{"compound": "reaction Ir(EtCp)(chd)* → Ir(chd)* + (EtCp)* on Ir(211) precovered with 5.5 H per nm²", "system": "1.82 nm² cell, chd: 1,3-cyclohexadiene", "method": "harmonic transition-state theory on r2SCAN+rVV10//rev-vdW-DF2", "remark": "the same calculation in rev-vdW-DF2 missed its lab check on clean surfaces' barriers; an adsorbate's ring lies on the surface, and has nearly left its metal; may be too fast, as any rise to the separated fragments isn't counted", "log10 of the rate constant of the forward reaction in s⁻¹ at 200 °C": 11.4, "log10 of the rate constant of the forward reaction in s⁻¹ at 300 °C": 11.7, "log10 of the rate constant of the forward reaction in s⁻¹ at 400 °C": 11.9}
{"compound": "amorphous In-Ga-Zn-O (In:Ga:Zn = 2:3:1)", "system": "Ga atom (bonded to 5 O; to 4 O without the defect; 3.72 Å from the defect) at interstitial H (charge +1; as a hydroxyl; nearest metals Ga at 2.5 Å, In at 2.7 Å, In at 2.9 Å, Zn at 3.1 Å and Ga at 3.1 Å)", "method": "r2SCAN", "remark": "not checked against measurements; a learned potential made the glass; without the cell's charged background, about 0.2 eV higher per unit of positive charge; with the core hole its sign may differ", "initial-state contribution to the Ga 1s binding energy shift from the average over Ga atoms in the defect-free film [eV]": 0.05, "defect-induced initial-state shift in the Ga 1s binding energy of the same atom [eV]": 0.03}
{"compound": "Si (elemental silicon)", "system": "Se(Si) defect, neutral charge state", "method": "r2SCAN", "remark": "rough, as its electronic state depends on the k-points; sensitive to a small gap between the defect's levels", "k_stretch(Se–Si) for the nearest Si [eV/Å²]": 2.9, "bond-stretching force constant between selenium and each of its 2nd to 4th closest silicon atoms [eV/Å²]": 1.6}
{"compound": "monoclinic HfO2", "space_group": "P21/c", "system": "Nb on Hf's site next to interstitial O, charge -2, spin 1/2, about C1 symmetry, nucleus: O with 1 Nb at 2.03 Å, 3 Hf at 2.11 to 2.82 Å and 1 O at 2.31 Å, 2.03 Å from the atom with the most spin", "method": "PBEsol on HSE06 geometries", "isotropic hyperfine parameter a for ¹⁷O [MHz]": 1.02, "anisotropic part b of the ¹⁷O hyperfine interaction (A∥ = a_iso + 2b) [MHz]": -4.05, "electric quadrupole interaction constant eQV_zz/h of O-17 [MHz]": -1.91, "Voronoi spin population of the atom [electrons]": 0.027}